Calculated properties

adsorbate-free Pt (111) facet, surface Pt atom (bonded to 9 Pt, and to O of the adsorbate; level with the adsorbate-free surface's top heavy atom; one of 2 alike) beside the adsorbed product of the step OMe* → O* + CH3* (earlier: OMe is adsorbed alone), adsorption density 0.94 nm⁻²; r2SCAN+rVV10 (remark: the program warned about the relaxation's electronic state; the product may have lower forms); shortest bond length Pt-Pt 2.68 Å; longest bond length Pt-Pt 3.11 Å; bond length Pt-O (to the adsorbate) 2.00 Å